Relaxed structures from a DFT study of interstitial O near the interface of monoclinic HfO2(001) on amorphous SiO2

They can include metastable forms and reference structures, such as a clean host or a free molecule. Learned potentials proposed many of the starting structures, and made any amorphous part.

A periodic cell (Hf50O179Si39, charge -2), relaxed in r2SCAN:
268
Lattice="11.4649 0 0 0.1224 11.5557 0 0 0 26.6217" pbc="T T T"
O 10.501 1.853 0.149
O 0.53 4.103 0.099
O 2.888 8.66 0.149
O 7.938 8.834 0.142
O 3.462 11.342 0.114
O 1.167 6.753 0.234
O 6.199 4.181 0.33
O 2.794 2.32 0.542
O 9.646 5.331 0.548
O 0.595 9.34 0.567
O 7.466 0.251 0.702
O 5.449 7.016 0.847
Hf 5.685 11.421 0.761
Hf 3.533 6.798 1.049
Hf 10 9.042 1.028
Hf 0.795 2.265 1.271
Hf 7.788 4.51 1.298
Hf 4.771 3.212 1.427
Hf 9.14 0.812 1.47
Hf 0.153 5.614 1.636
Hf 2.436 10.133 1.603
Hf 6.838 7.995 1.738
O 1.212 0.345 1.799
O 8.337 2.708 1.848
O 3.639 4.895 1.771
O 5.878 9.737 1.921
O 10.639 7.375 2.025
O 5.514 1.469 2.397
O 10.157 10.715 2.435
O 7.785 6.184 2.515
O 0.948 3.805 2.579
O 3.329 8.394 2.617
O 10.84 1.788 2.774
O 1.746 6.315 2.812
O 8.635 8.701 2.758
O 3.91 11.009 2.789
O 6.323 4.045 2.858
O 3.601 2.888 3.272
O 10.39 5.165 3.298
O 1.29 9.782 3.313
O 8.208 0.612 3.375
O 5.95 7.624 3.571
Hf 0.243 0.046 3.697
Hf 2.667 4.648 3.737
Hf 7.191 2.348 3.767
Hf 9.522 7.009 3.771
Hf 4.878 9.39 3.806
Hf 4.022 1.087 4.088
Hf 10.899 3.386 4.223
Hf 6.371 5.704 4.244
Hf 1.82 7.972 4.181
Hf 8.686 10.323 4.16
O 1.977 0.834 4.415
O 8.897 3.136 4.522
O 4.363 5.448 4.484
O 6.678 10.105 4.475
O 11.268 7.614 4.568
O 5.926 1.347 5.091
O 1.365 3.687 5.119
O 10.589 10.59 5.071
O 8.281 5.961 5.171
O 3.698 8.295 5.202
O 11.185 1.5 5.34
O 6.647 3.816 5.419
O 2.11 6.138 5.419
O 8.984 8.423 5.396
O 4.403 10.776 5.378
O 3.646 2.064 5.943
O 1.406 9.011 5.948
O 8.324 11.204 6.033
O 10.562 4.338 6.088
O 6.006 6.591 6.109
Hf 1.634 1.781 6.311
Hf 3.974 6.401 6.424
Hf 10.884 8.688 6.372
Hf 6.308 11.002 6.376
Hf 8.527 4.051 6.463
Hf 9.936 0.45 6.749
Hf 5.388 2.773 6.799
Hf 0.838 5.157 6.829
Hf 7.745 7.38 6.847
Hf 3.145 9.707 6.803
O 8.828 2.133 7.02
O 4.377 4.55 7.129
O 6.703 9.131 7.097
O 2.165 11.496 7.056
O 11.334 6.924 7.219
O 6.255 1.061 7.739
O 1.681 3.396 7.713
O 10.945 10.301 7.671
O 8.63 5.697 7.814
O 4.048 8.005 7.8
O 0.114 1.358 7.907
O 7.017 3.672 8.013
O 2.512 5.994 8.035
O 4.807 10.564 7.971
O 9.385 8.241 8.065
O 2.054 9.366 8.545
O 4.309 2.473 8.584
O 9.019 0.162 8.657
O 11.475 4.966 8.742
O 6.709 7.09 8.72
Hf 1.092 11.181 8.914
Hf 3.341 4.255 8.997
Hf 5.695 8.851 8.986
Hf 8.082 1.918 9.058
Hf 10.299 6.599 9.125
O 9.604 3.271 9.203
Hf 0.162 2.998 9.304
Hf 4.755 0.648 9.369
Hf 7.127 5.236 9.448
Hf 9.444 9.838 9.449
Hf 2.526 7.623 9.511
O 2.727 0.286 9.7
O 7.418 9.641 9.682
O 5.092 4.973 9.84
O 0.556 7.291 9.968
O 6.645 0.849 10.328
O 2.073 3.233 10.313
O 11.332 10.199 10.262
O 0.435 1.145 10.441
O 4.469 7.764 10.435
O 8.967 5.583 10.464
O 7.266 3.419 10.565
O 2.823 5.66 10.631
O 5.157 10.256 10.551
O 9.758 8.022 10.786
O 9.175 1.711 10.97
O 4.379 1.642 11.137
O 2.173 8.914 11.153
O 11.262 3.808 11.256
O 9.034 10.689 11.298
Hf 2.293 1.211 11.544
Hf 9.223 3.699 11.476
O 6.716 6.083 11.539
Hf 4.732 5.939 11.641
Hf 7.092 10.46 11.644
Hf 10.47 0.337 11.782
Hf 0.179 8.426 11.799
Hf 6.243 2.194 11.866
Hf 1.583 4.59 12.006
Hf 3.917 9.488 11.98
Hf 8.435 7.015 12.333
O 7.398 8.663 12.286
O 3.141 11.19 12.394
O 5.078 3.835 12.563
O 1.474 6.929 12.564
O 2.56 2.89 12.838
O 11.147 10.104 12.818
O 0.752 0.614 12.936
O 7.22 0.644 12.998
O 9.389 4.995 13.042
O 4.037 7.685 13.041
O 7.824 2.997 13.053
O 5.533 10.466 13.139
O 3.281 5.371 13.223
O 10.494 7.165 13.219
O 9.785 1.255 13.481
Si 4.016 3.061 13.549
O 0.489 4.828 13.622
Si 2.725 6.859 13.583
O 4.783 1.564 13.688
Si 8.291 1.631 13.826
Si 10.606 5.638 13.912
O 1.602 9.499 14.097
Si 0.644 10.954 14.081
O 7.994 6.879 14.324
Si 5.145 11.552 14.276
O 3.939 10.829 15.036
O 3.833 3.524 15.051
O 2.332 7.23 15.116
O 10.806 10.801 15.132
O 1.442 0.203 15.292
O 8.012 1.783 15.434
O 6.041 0.214 15.508
O 10.439 5.419 15.525
Si 1.567 8.623 15.475
O 8.911 8.972 15.646
Si 8.106 7.558 15.755
O 11.488 8.399 15.884
Si 10.353 9.573 16.034
Si 2.742 11.036 16.081
Si 6.735 1.387 16.352
O 6.64 7.826 16.383
Si 4.428 3.57 16.53
O 5.789 2.692 16.612
O 2.307 9.537 16.599
O 4.636 5.14 16.843
O 8.811 6.691 16.973
Si 10.136 5.779 17.063
O 3.177 0.332 17.339
O 3.276 2.992 17.503
O 4.434 7.713 17.64
O 10.285 10.042 17.578
O 11.376 6.595 17.722
Si 5.952 8.303 17.742
O 7.087 0.77 17.815
Si 4.036 6.165 17.94
O 6.179 9.89 17.863
O 2.448 6.014 18.085
O 9.95 4.541 18.152
Si 2.897 1.621 18.256
O 1.345 1.625 18.683
Si 6.938 11.015 18.744
Si 1.053 6.325 18.816
Si 9.991 10.438 19.091
O 6.525 7.687 19.152
O 4.766 5.726 19.321
O 8.384 10.547 19.333
O 10.614 0.27 19.444
O 3.882 1.56 19.526
Si 10.607 4.285 19.639
O 0.57 5.059 19.704
O 1.236 7.623 19.746
Si 0.244 1.381 19.838
O 10.866 2.741 20.003
O 5.905 11.293 19.965
Si 6.003 6.456 20.054
O 10.649 9.309 20.064
O 7.237 5.453 20.291
O 1.739 10.065 20.491
Si 4.719 0.751 20.631
Si 0.65 8.852 20.583
O 9.673 4.843 20.846
O 1.058 0.948 21.197
O 5.667 1.791 21.417
O 3.581 0.004 21.548
Si 8.22 5.015 21.497
O 5.41 6.873 21.517
Si 2.108 11.215 21.59
O 5.133 4.25 22.02
O 7.647 3.593 22.092
O 0.526 8.433 22.146
Si 6.139 3.018 22.332
Si 4.993 5.756 22.614
O 8.239 6.193 22.64
O 1.668 10.611 23.049
O 3.518 5.901 23.194
Si 0.722 9.33 23.473
O 6.008 2.444 23.851
O 5.995 5.866 23.879
Si 7.4 6.628 23.982
O 10.748 9.811 24.001
O 7.126 8.192 24.269
O 10.131 0.712 24.37
O 1.734 4.65 24.421
O 11.225 3.003 24.464
O 8.266 10.44 24.547
O 3.518 1.459 24.62
Si 3.228 5.196 24.637
O 1.346 8.435 24.657
O 10.749 5.536 24.789
Si 4.81 2.439 24.922
Si 9.796 10.782 24.853
O 4.182 3.918 24.958
Si 0.341 4.371 25.113
Si 11.093 1.624 25.253
O 8.186 6.044 25.272
Si 7.268 9.425 25.342
O 1.131 1.079 25.693
O 3.451 6.228 25.796
Si 9.707 6.248 25.799
O 5.941 10.214 25.768
Si 2.761 1.112 26.016
O 10.149 7.76 26.029
Si 1.386 8.244 26.256
O 5.245 1.848 26.386
O 9.975 10.784 26.464

A periodic cell (Hf50O179Si39, charge -1, net moment 1 μB), relaxed in r2SCAN:
268
Lattice="11.4649 0 0 0.1224 11.5557 0 0 0 26.6217" pbc="T T T"
O 10.491 1.838 0.133
O 0.521 4.084 0.077
O 2.875 8.644 0.118
O 7.931 8.834 0.129
O 3.452 11.328 0.106
O 1.154 6.738 0.212
O 6.184 4.17 0.323
O 2.787 2.303 0.536
O 9.632 5.314 0.521
O 0.586 9.32 0.538
O 7.455 0.252 0.652
Hf 5.679 11.411 0.732
O 5.44 7.02 0.801
Hf 3.529 6.783 1.01
Hf 9.996 9.02 1.007
Hf 0.785 2.235 1.248
Hf 7.784 4.488 1.277
Hf 9.129 0.782 1.437
Hf 4.754 3.198 1.409
Hf 0.136 5.589 1.603
Hf 2.419 10.106 1.579
Hf 6.828 7.983 1.706
O 1.2 0.317 1.79
O 8.326 2.682 1.833
O 3.628 4.886 1.765
O 5.877 9.733 1.918
O 10.634 7.355 2.015
O 5.493 1.447 2.381
O 10.146 10.688 2.426
O 7.76 6.168 2.482
O 0.931 3.778 2.561
O 3.31 8.367 2.592
O 8.625 8.672 2.749
O 10.827 1.749 2.76
O 6.314 4.019 2.846
O 1.713 6.285 2.804
O 3.884 10.977 2.792
O 10.34 5.118 3.241
O 8.159 0.558 3.319
O 3.584 2.863 3.266
O 1.27 9.747 3.301
O 5.915 7.59 3.53
Hf 0.228 0.011 3.686
Hf 7.165 2.299 3.725
Hf 2.642 4.624 3.717
Hf 9.51 6.978 3.745
Hf 4.862 9.36 3.782
Hf 3.998 1.058 4.066
Hf 8.687 10.3 4.139
Hf 10.882 3.355 4.18
Hf 6.346 5.69 4.203
Hf 1.795 7.936 4.158
O 1.96 0.805 4.409
O 8.877 3.044 4.518
O 4.346 5.41 4.473
O 6.677 10.033 4.491
O 11.249 7.566 4.574
O 5.899 1.317 5.069
O 1.339 3.636 5.11
O 8.249 5.934 5.13
O 10.575 10.554 5.07
O 3.676 8.252 5.176
O 11.169 1.47 5.351
O 6.628 3.784 5.41
O 2.086 6.082 5.407
O 8.977 8.395 5.402
O 4.402 10.73 5.379
O 3.628 2.018 5.949
O 1.395 8.953 5.95
O 10.524 4.38 5.971
O 8.306 11.286 5.97
O 5.985 6.587 6.08
Hf 1.615 1.734 6.309
Hf 6.306 10.956 6.349
Hf 8.506 4.05 6.379
Hf 3.953 6.356 6.392
Hf 10.878 8.627 6.38
Hf 9.93 0.417 6.754
Hf 5.355 2.74 6.761
Hf 0.807 5.059 6.803
Hf 7.719 7.36 6.83
Hf 3.142 9.65 6.777
O 2.137 11.426 7.019
O 8.976 2.221 7.141
O 4.382 4.514 7.112
O 6.749 9.139 7.145
O 11.348 6.859 7.242
O 6.254 1.027 7.717
O 1.687 3.343 7.708
O 10.915 10.277 7.667
O 8.6 5.655 7.769
O 4.044 7.946 7.776
O 0.125 1.292 7.949
O 7.054 3.619 8.018
O 2.477 5.901 8.025
O 4.807 10.518 7.989
O 9.384 8.196 8.075
O 2.064 9.316 8.536
O 8.875 0.088 8.591
O 4.375 2.454 8.6
O 11.186 4.704 8.608
O 6.728 7.073 8.712
Hf 1.14 11.128 8.891
Hf 7.93 1.879 8.962
Hf 3.381 4.215 8.99
Hf 5.692 8.834 9.031
Hf 10.274 6.511 9.095
Hf 4.768 0.595 9.367
Hf 0.186 2.894 9.372
Hf 7.149 5.223 9.445
Hf 9.396 9.822 9.426
Hf 2.558 7.531 9.452
O 2.75 0.394 9.579
O 9.653 2.5 9.825
O 5.15 4.939 9.796
O 7.403 9.581 9.809
O 0.571 7.029 9.944
O 11.328 10.092 10.205
O 2.05 3.204 10.282
O 6.672 0.854 10.371
O 9.026 5.374 10.377
O 4.472 7.748 10.378
O 0.499 0.993 10.535
O 7.353 3.326 10.601
O 2.904 5.599 10.638
O 5.13 10.248 10.636
O 9.734 7.92 10.787
O 4.383 1.599 11.145
O 2.154 8.708 11.075
O 11.275 3.859 11.251
O 9.047 10.848 11.252
Hf 2.367 1.304 11.494
O 6.797 6.164 11.474
Hf 9.233 3.639 11.594
Hf 4.78 5.948 11.624
Hf 7.057 10.519 11.729
Hf 0.22 8.156 11.772
Hf 10.904 11.384 11.835
Hf 6.21 2.211 11.96
Hf 1.547 4.626 12.035
Hf 3.753 9.451 12.057
O 2.725 11.091 12.131
Hf 8.433 7.069 12.399
O 9.567 1.534 12.496
O 5.137 3.996 12.475
O 7.491 8.799 12.474
O 1.55 6.714 12.6
O 2.594 2.975 12.803
O 11.25 9.747 12.781
O 7.31 0.653 13.03
O 4.215 7.51 12.96
O 7.779 3.049 13.144
O 9.351 5.005 13.057
O 0.508 0.833 13.237
O 10.54 7.071 13.227
O 5.236 10.718 13.194
O 3.34 5.296 13.341
Si 3.955 3.524 13.549
O 4.896 1.901 13.631
O 0.442 4.693 13.671
Si 2.795 6.963 13.659
O 2.337 8.879 13.682
Si 8.422 1.708 13.859
Si 10.6 5.566 13.948
Si 4.75 0.358 14.242
O 8.013 6.896 14.362
O 10.044 1.995 14.553
O 3.197 0.277 14.68
Si 11.244 0.827 14.667
O 10.422 11.079 14.966
O 3.756 3.537 15.13
Si 1.778 8.718 15.203
O 2.385 7.159 15.269
O 7.836 1.608 15.398
O 0.18 8.735 15.474
O 5.61 0.315 15.609
O 10.398 5.409 15.551
O 9.002 8.979 15.616
O 0.907 0.803 15.843
Si 8.138 7.604 15.783
Si 10.404 9.716 15.86
Si 2.445 11.541 15.992
O 2.315 9.926 16.15
Si 6.558 1.402 16.347
O 6.675 7.918 16.385
O 5.812 2.827 16.608
Si 4.446 3.688 16.558
O 4.668 5.271 16.773
O 8.817 6.74 17.004
Si 10.138 5.822 17.082
O 3.079 0.523 17.302
O 10.497 10.153 17.42
O 3.365 3.161 17.636
O 11.397 6.688 17.644
O 4.429 7.805 17.622
Si 5.959 8.359 17.747
O 6.956 0.823 17.807
Si 4.037 6.248 17.898
O 6.169 9.94 17.872
O 2.457 6.061 18.05
O 9.968 4.599 18.175
Si 2.96 1.766 18.323
Si 6.964 11.052 18.73
O 1.434 1.838 18.81
Si 1.063 6.399 18.762
Si 10.101 10.53 18.936
O 6.529 7.721 19.145
O 8.486 10.618 19.13
O 10.71 0.365 19.326
O 4.77 5.774 19.269
O 4.013 1.526 19.502
Si 10.623 4.353 19.666
O 0.568 5.154 19.677
O 1.27 7.7 19.679
Si 0.283 1.471 19.875
O 10.711 9.399 19.933
Si 6.001 6.479 20.032
O 6.018 11.268 20.036
O 10.874 2.812 20.063
O 7.234 5.473 20.276
Si 0.679 8.921 20.523
O 1.786 10.117 20.47
Si 4.799 0.733 20.653
O 9.682 4.919 20.857
O 1.056 0.966 21.233
O 5.728 1.784 21.441
Si 8.218 5.055 21.491
O 5.393 6.874 21.495
O 3.613 0.034 21.551
Si 2.138 11.244 21.596
O 5.14 4.243 21.998
O 7.665 3.63 22.097
O 0.503 8.49 22.079
Si 6.166 3.033 22.338
Si 4.982 5.749 22.587
O 8.22 6.234 22.629
O 1.691 10.611 23.043
O 3.503 5.879 23.162
Si 0.724 9.336 23.439
O 6.022 2.467 23.86
O 5.974 5.864 23.861
Si 7.374 6.633 23.972
O 10.755 9.81 23.989
O 7.096 8.192 24.263
O 10.122 0.701 24.357
O 11.21 2.991 24.442
O 1.719 4.635 24.396
O 8.263 10.428 24.533
O 3.52 1.445 24.607
Si 3.213 5.18 24.606
O 1.333 8.413 24.616
O 10.734 5.522 24.767
Si 9.793 10.771 24.838
Si 4.808 2.435 24.91
O 4.164 3.906 24.95
Si 0.327 4.357 25.09
Si 11.084 1.615 25.234
O 8.164 6.04 25.257
Si 7.258 9.422 25.326
O 1.125 1.078 25.687
O 3.433 6.216 25.764
Si 9.689 6.233 25.773
O 5.928 10.205 25.752
Si 2.76 1.1 26.001
O 10.136 7.743 26.013
Si 1.375 8.224 26.218
O 5.232 1.839 26.377
O 9.968 10.771 26.453

A periodic cell (Hf50O179Si39, charge -2), relaxed in r2SCAN:
268
Lattice="11.4649 0 0 0.1224 11.5557 0 0 0 26.6217" pbc="T T T"
O 10.51 1.82 0.124
O 0.538 4.069 0.069
O 2.884 8.63 0.105
O 7.943 8.819 0.125
O 3.468 11.311 0.096
O 1.163 6.723 0.195
O 6.194 4.159 0.315
O 2.793 2.287 0.521
O 9.647 5.295 0.519
O 0.595 9.303 0.527
O 7.466 0.232 0.646
Hf 5.688 11.396 0.738
O 5.448 7.008 0.791
Hf 3.537 6.77 1.004
Hf 10.005 9.004 1.005
Hf 0.797 2.218 1.248
Hf 7.792 4.472 1.274
Hf 9.139 0.767 1.434
Hf 4.766 3.185 1.409
Hf 0.148 5.574 1.603
Hf 2.427 10.088 1.575
Hf 6.836 7.965 1.707
O 1.212 0.301 1.781
O 8.337 2.665 1.819
O 3.637 4.872 1.75
O 5.885 9.714 1.906
O 10.643 7.339 2.005
O 5.5 1.427 2.366
O 10.155 10.669 2.413
O 7.768 6.15 2.476
O 0.939 3.761 2.554
O 3.317 8.35 2.579
O 8.633 8.653 2.741
O 10.836 1.73 2.753
O 6.322 3.998 2.838
O 1.724 6.268 2.794
O 3.895 10.959 2.778
O 10.353 5.104 3.235
O 8.172 0.543 3.311
O 3.589 2.846 3.251
O 1.278 9.73 3.289
O 5.921 7.572 3.522
Hf 7.175 2.283 3.726
Hf 2.647 4.607 3.717
Hf 9.517 6.962 3.747
Hf 0.358 11.551 3.687
Hf 4.867 9.344 3.78
Hf 4.003 1.042 4.062
Hf 8.693 10.282 4.141
Hf 10.889 3.338 4.184
Hf 6.353 5.671 4.208
Hf 1.8 7.92 4.159
O 1.967 0.783 4.402
O 8.885 3.032 4.506
O 4.352 5.386 4.463
O 6.681 10.022 4.472
O 11.255 7.547 4.565
O 5.902 1.303 5.047
O 1.348 3.623 5.101
O 8.258 5.918 5.124
O 10.583 10.54 5.062
O 3.681 8.24 5.166
O 11.179 1.455 5.347
O 6.638 3.767 5.405
O 2.094 6.066 5.397
O 8.983 8.378 5.394
O 4.405 10.718 5.365
O 3.631 2.007 5.93
O 1.395 8.938 5.937
O 10.529 4.36 5.966
O 8.311 11.258 5.963
O 5.988 6.563 6.069
Hf 1.621 1.711 6.317
Hf 6.306 10.932 6.349
Hf 8.511 4.029 6.388
Hf 3.955 6.338 6.394
Hf 10.879 8.605 6.387
Hf 9.935 0.396 6.761
Hf 5.359 2.721 6.757
Hf 0.812 5.041 6.81
Hf 7.724 7.336 6.84
Hf 3.139 9.637 6.781
O 2.143 11.412 7.02
O 8.981 2.201 7.121
O 4.395 4.503 7.113
O 6.73 9.103 7.113
O 11.354 6.838 7.234
O 6.25 1.011 7.676
O 1.69 3.319 7.699
O 10.923 10.251 7.665
O 8.605 5.627 7.768
O 4.036 7.925 7.764
O 0.129 1.266 7.952
O 7.056 3.594 8.026
O 2.479 5.878 8.017
O 4.805 10.497 7.974
O 9.384 8.171 8.065
O 2.055 9.296 8.522
O 8.885 0.071 8.574
O 4.36 2.431 8.576
O 11.198 4.687 8.606
O 6.72 7.034 8.704
Hf 1.129 11.105 8.919
Hf 7.936 1.859 8.966
Hf 3.388 4.197 8.994
Hf 5.68 8.804 9.023
Hf 10.271 6.49 9.106
Hf 4.759 0.584 9.362
Hf 0.195 2.874 9.38
Hf 9.396 9.807 9.442
Hf 7.156 5.193 9.475
Hf 2.549 7.515 9.463
O 2.733 0.371 9.59
O 7.394 9.55 9.742
O 9.671 2.474 9.812
O 5.155 4.887 9.819
O 0.563 7.024 9.939
O 11.314 10.104 10.231
O 6.656 0.847 10.279
O 2.064 3.186 10.276
O 9.036 5.357 10.38
O 4.468 7.72 10.372
O 0.481 0.986 10.559
O 7.399 3.289 10.631
O 2.906 5.585 10.625
O 5.113 10.23 10.617
O 9.732 7.915 10.775
O 2.136 8.717 11.05
O 4.387 1.573 11.141
O 9.016 10.814 11.232
O 11.287 3.831 11.251
Hf 2.357 1.28 11.515
O 6.793 6.13 11.478
Hf 9.252 3.56 11.614
Hf 4.774 5.908 11.646
Hf 7.027 10.487 11.686
Hf 0.215 8.2 11.769
Hf 10.838 11.452 11.896
Hf 6.239 2.141 11.988
Hf 1.556 4.618 12.035
Hf 3.753 9.432 12.065
O 2.722 11.078 12.154
Hf 8.438 7.057 12.383
O 7.473 8.75 12.449
O 5.15 3.972 12.515
O 9.495 1.523 12.572
O 1.534 6.713 12.56
O 2.589 2.958 12.807
O 11.2 9.78 12.786
O 6.963 0.546 12.878
O 9.381 4.982 13.041
O 4.195 7.495 12.953
O 10.546 7.075 13.214
O 0.527 0.896 13.26
O 7.822 3.049 13.266
O 3.316 5.295 13.317
O 5.129 10.525 13.264
Si 3.977 3.427 13.545
O 4.847 1.853 13.624
Si 2.77 6.939 13.634
O 0.463 4.705 13.673
O 2.288 8.863 13.652
Si 10.614 5.571 13.931
Si 8.795 1.979 14.045
Si 4.8 0.278 14.208
O 8.077 6.903 14.371
O 3.262 0.252 14.729
Si 11.332 0.95 14.733
O 10.264 2.19 14.84
O 10.483 11.184 14.965
O 3.781 3.553 15.121
O 2.359 7.146 15.247
Si 1.766 8.709 15.182
O 7.959 1.48 15.353
O 10.407 5.418 15.54
O 0.17 8.777 15.456
O 5.697 0.257 15.556
O 9.007 9.073 15.565
Si 8.205 7.662 15.762
Si 10.419 9.802 15.812
O 1.008 0.796 15.891
Si 2.513 11.492 16.023
O 2.35 9.876 16.154
Si 6.648 1.344 16.269
O 6.737 7.916 16.385
O 5.915 2.789 16.487
Si 4.539 3.642 16.516
O 4.766 5.22 16.786
O 8.931 6.854 17.002
Si 10.201 5.867 17.064
O 3.148 0.432 17.361
O 10.512 10.193 17.391
O 3.489 3.086 17.61
O 11.503 6.681 17.605
O 4.494 7.758 17.621
Si 6.015 8.337 17.746
O 7 0.802 17.763
Si 4.115 6.198 17.895
O 6.208 9.919 17.887
O 2.537 6.01 18.062
O 9.998 4.664 18.183
Si 3.031 1.722 18.319
Si 1.14 6.393 18.746
Si 7.009 11.05 18.711
O 1.499 1.846 18.786
Si 10.146 10.544 18.913
O 6.585 7.7 19.148
O 8.531 10.631 19.134
O 10.764 0.37 19.327
O 4.838 5.737 19.276
O 4.046 1.529 19.541
Si 10.666 4.375 19.658
O 0.611 5.177 19.682
O 1.344 7.705 19.654
Si 0.344 1.483 19.847
O 10.768 9.397 19.89
O 10.932 2.825 20.023
Si 6.058 6.459 20.035
O 6.068 11.276 20.021
O 7.292 5.458 20.29
Si 0.732 8.922 20.492
O 1.834 10.122 20.456
Si 4.848 0.72 20.665
O 9.734 4.901 20.879
O 1.118 0.979 21.21
O 5.782 1.759 21.464
Si 8.268 5.04 21.509
O 5.437 6.856 21.495
O 3.664 0.011 21.563
Si 2.182 11.245 21.586
O 5.179 4.223 21.992
O 0.54 8.491 22.05
O 7.707 3.618 22.117
Si 6.206 3.02 22.351
Si 5.013 5.729 22.579
O 8.257 6.221 22.645
O 1.713 10.611 23.027
O 3.53 5.859 23.144
Si 0.745 9.333 23.417
O 6.048 2.467 23.875
O 5.999 5.841 23.858
Si 7.393 6.618 23.979
O 10.771 9.804 23.958
O 10.133 0.689 24.349
O 7.106 8.176 24.263
O 11.239 2.971 24.435
O 1.726 4.643 24.381
O 8.279 10.406 24.52
O 3.539 1.431 24.599
Si 3.225 5.173 24.594
O 1.343 8.409 24.6
O 10.735 5.497 24.76
Si 9.809 10.753 24.825
Si 4.821 2.426 24.911
O 4.167 3.893 24.937
Si 0.342 4.343 25.085
Si 11.103 1.595 25.227
O 8.172 6.024 25.268
Si 7.271 9.41 25.325
O 1.141 1.046 25.667
O 3.449 6.212 25.748
O 5.942 10.196 25.743
Si 9.702 6.215 25.774
Si 2.773 1.082 25.992
O 10.148 7.727 26.001
Si 1.385 8.21 26.205
O 5.242 1.83 26.375
O 9.984 10.75 26.437
